DFT results

Compound & System & Functional & Remark & Result \\
\hline
6.25 cat.% Ge-doped tetragonal ZrO2 (P42/nmc) with 1.56% uncompensated O vacancies per O site & σ = 0, single SQS configuration, Zr30Ge2O63 & r²SCAN+rVV10 & - & crystal volume per cation-sublattice site 33.52 Å³ \\
two-atom system of uncharged Co and Rb in free space & lowest electronic state found, head-on collision, vs. center-of-mass energy & scalar-relativistic ωB97M-V & not checked against measurements & r_min at 1 eV 2.044 Å; r_min at 3 eV 1.805 Å; r_min at 10 eV 1.521 Å; r_min at 30 eV 1.271 Å; r_min at 100 eV 1.011 Å; r_min at 300 eV 0.801 Å \\
SF4 on the 2×1 reconstructed Si(100) surface terminated by one H per dimer atom & coverage 0.85 per nm², reacted: split into SF2 (on Si) and 2 × F (on Si), 2 S-F bonds opened & HSE06-D3//r²SCAN+rVV10 & not checked against measurements; other products may be lower & ΔE_ads, reactive, from the gas phase (exothermic < 0) -2.33 eV \\
two-atom system of uncharged Se and Pb in free space & vs. E_cm, classical scattering on the repulsive part of V(r), lowest state found & scalar-relativistic CCSD(T) & not checked against measurements & diffusion cross section at 100 eV 5.15 Å²; diffusion cross section at 300 eV 3.34 Å²; diffusion cross section at 1000 eV 1.92 Å² \\
short-circuited Ru(0001)/ZrO2(111)/Ru(0001) capacitor with a polar Pca2_1 film & 6-cation-layer monodomain film, sharp interfaces, hcp Ru electrodes strained to the film lattice, P referenced to cubic fluorite & RPBE on r²SCAN+rVV10 geometries & not checked against measurements & E_⊥ in the film (normal to the film plane, negative if opposing P) 1.3 MV/cm \\
cubic diamond (carbon) & substitutional Ga impurity (GaC), -1 charge state, 1 × 10²⁰ defects per cm³, excluding phonon scattering by free carriers & r²SCAN + T-matrix and Boltzmann transport & this method missed its lab check on dopants that give free carriers & 300 K lattice thermal conductivity with phonon MFPs boundary-limited to 20 nm 62.6 W m⁻¹ K⁻¹; 300 K lattice thermal conductivity with phonon MFPs boundary-limited to 100 nm 167 W m⁻¹ K⁻¹; 300 K lattice thermal conductivity with phonon MFPs boundary-limited to 1000 nm 314 W m⁻¹ K⁻¹ \\
pre-reactive complex for the silylation reaction AlF3 + SiH4 → Al(SiH3)F2 + HF in the gas phase & total electron spin 0 & ωB97X-D3(BJ) & - & S − S(separated reactants) at 298 K and 1 bar -106.8 J/(mol K); Al–H distance for the extra bond between the two reactants 1.88 Å; Mayer bond index of the additional Al–H bond joining the two reactants 0.24; sum of Hirshfeld atomic charges Σq over the fragment from reactant 1 -0.22 e \\
θ-CuAl2 (101)[010] symmetric tilt grain boundary with Zn replacing Al & solute coverage of 1.08 nm⁻² & r2SCAN & not checked against measurements; a lower structure of the clean boundary exists & E_seg (best site, relative to the matching site in bulk CuAl2, negative if bound) -0.22 eV \\